r²SCAN on r²SCAN+rVV10 geometries run on clean (110) surface of RuAl, surface Ru atom (bonded to 6 Al and 4 Ru, and to 2 C and Co of the adsorbate; 0.2 Å above the adsorbate-free surface's top heavy atom) beside intact adsorbed dicobalt hexacarbonyl tert-butylacetylene, surface concentration Γ = 1.00 nm⁻² (remark: at best metastable, as a reacted form is lower) finished: Bader charge of Ru (ground state) = -0.93 e, Bader charge of Ru (with the core hole, counting its charge) = -0.95 e
r2SCAN meta-GGA run on IrO2 in P42/mnm, Ru migration by the vacancy mechanism, on Ir's site, paired with a vacancy of Ir finished: Bader charge of Ru (at the transition state) = 1.95 e, magnetic moment of Ru (at the transition state) = 0.26 μB, relaxation volume (at the transition state) = 3.3 Å³, shortest Ru-O distance (at the transition state) = 1.79 Å
r²SCAN on r²SCAN+rVV10 geometries run on bare (0001)-oriented ruthenium surface, surface Ru atom (bonded to 9 Ru, and to C of the adsorbate; level with the adsorbate-free surface's top heavy atom; one of 3 alike) beside reacted SiMe3(OEt) (split into C4H11OSi (on Ru) and CH3 (on Ru)), surface concentration Γ = 0.99 nm⁻² (remark: other products may be lower) finished: Bader charge of Ru (ground state) = 0.06 e, Bader charge of Ru (with the core hole, counting its charge) = -0.23 e
r2SCAN meta-GGA run on tetragonal Ta4N3 in I4/mmm, Ru diffusing interstitially, chemically ordered alloy finished: Bader charge of Ru (in the lowest state) = -1.42 e, magnetic moment of Ru (in the lowest state) = 0.0 μB, relaxation volume (in the lowest state) = 16.7 Å³, shortest Ru-Ta distance (in the lowest state) = 2.30 Å
r²SCAN+rVV10 run on Ru single atom on defective free-standing 1H-WSe2 monolayer with a seven-atom vacancy (1 W + its 6 Se neighbours), at its landing site finished: Bader charge of Ru = -0.35 e, Hirshfeld moment of Ru = 1.22 μB, net spin moment = 4 μB, shortest Ru-W distance = 2.41 Å
r2SCAN meta-GGA run on an extra Ru atom in amorphous Y2Si2O7, charge 0, mean over cells (remark: a learned potential made the glass) finished: Bader charge of Ru (at the start of migration) = 0.00 e, net spin moment (at the start of migration) = 0 μB, distance from Ru to its nearest atom (at the start of migration) = 2.08 Å, strain energy of the glass (at the start of migration) = 4.77 eV
r2SCAN meta-GGA run on Ru_i in amorphous Hf2Si2O5N2, charge state +1, averaged over the lowest-energy site in each cell (remark: a learned potential made the glass) finished: Bader charge of Ru = 0.64 e, net spin moment = 1 μB
r²SCAN on r²SCAN+rVV10 geometries run on bare (111)-oriented copper surface, Ru atom (in C5H5Ru; bonded to 5 C, and to 4 Cu of the surface) of the adsorbed product of the step RuCp2 → Ru(C5H5)* + C5H5*, surface concentration Γ = 1.14 nm⁻² (remark: the product may have lower forms) finished: Bader charge of Ru (ground state) = 0.25 e, Bader charge of Ru (with the core hole, counting its charge) = -0.06 e, adsorbate's gain of Bader electrons with the core hole (which overstates the charge transfer) = 1.15
r2SCAN meta-GGA run on Ru_i in amorphous Zn2SiO4, charge state q = 0, arithmetic mean over cells (remark: a learned potential made the glass) finished: Bader charge of Ru (at the start of migration) = 0.52 e, net spin moment (at the start of migration) = 0 μB, distance from Ru to its nearest atom (at the start of migration) = 2.06 Å, strain energy of the glass (at the start of migration) = 2.83 eV
r2SCAN meta-GGA run on Ru_i in amorphous Ru50Ti50, largest-void insertion with ionic relaxation, mean of the per-site values (remark: a learned potential made the glass) finished: Bader charge of Ru (at the easiest hop's saddle) = -1.16 e, Bader volume of Ru (at the easiest hop's saddle) = 20.2 Å³, magnetic moment of Ru (at the easiest hop's saddle) = 0.0 μB, distance from Ru to its nearest atom (at the easiest hop's saddle) = 2.34 Å
r2SCAN meta-GGA run on Ru_i in amorphous La2Si2O7, charge state +1, averaged over the lowest-energy site in each cell (remark: a learned potential made the glass) finished: Bader charge of Ru = 0.64 e, net spin moment = 1 μB
r2SCAN meta-GGA run on extra Ru atom in PSG with P:Si = 1:8, charge state q = +1, arithmetic mean over cells (remark: the glass is a bond-switching model) finished: Bader charge of Ru (at the transition state of migration) = 0.78 e, net spin moment (at the transition state of migration) = 3 μB, distance from Ru to its nearest atom (at the transition state of migration) = 2.19 Å, strain energy of the glass (at the transition state of migration) = 0.63 eV
r2SCAN meta-GGA run on ZrN in Fm-3m, Ru migration by the interstitial mechanism finished: Bader charge of Ru (in the lowest state) = -0.14 e, magnetic moment of Ru (in the lowest state) = 0.0 μB, relaxation volume (in the lowest state) = 23.1 Å³, shortest Ru-N distance (in the lowest state) = 2.05 Å, shortest Ru-Zr distance (in the lowest state) = 2.18 Å
r2SCAN meta-GGA run on cubic hafnium(III) nitride in Fm-3m, Ru diffusion by exchange with a vacancy, replacing hafnium, with a hafnium-site vacancy as its partner finished: Bader charge of Ru (in the lowest state) = -0.05 e, magnetic moment of Ru (in the lowest state) = 0.0 μB, relaxation volume (in the lowest state) = 1.0 Å³, shortest Ru-N distance (in the lowest state) = 2.00 Å, shortest Ru-Hf distance (in the lowest state) = 2.56 Å
r²SCAN on r²SCAN+rVV10 geometries run on α-cristobalite SiO2(101) surface with 4.9 single silanol groups per nm², Ru atom (in C7H9Ru; bonded to 5 C, and to 2 O of the surface) of the adsorbed product of the step O-H* + Ru(EtCp)(dmpd) → O-Ru(EtCp)* + Hdmpd (dmpd = 2,4-dimethylpentadienyl), surface concentration Γ = 0.61 nm⁻² (remark: the product may have lower forms) finished: Bader charge of Ru (ground state) = 0.79 e, Bader charge of Ru (with the core hole, counting its charge) = 0.66 e, adsorbate's gain of Bader electrons with the core hole (which overstates the charge transfer) = 0.24
r2SCAN meta-GGA run on Ru_Ta substitutional defect in amorphous Ta39Al14N47, site-averaged (remark: a learned potential made the glass) finished: Bader charge of Ru = 0.16 e, Bader volume of Ru = 16.8 Å³, magnetic moment of Ru = 0.0 μB, distance from Ru to its nearest atom = 2.07 Å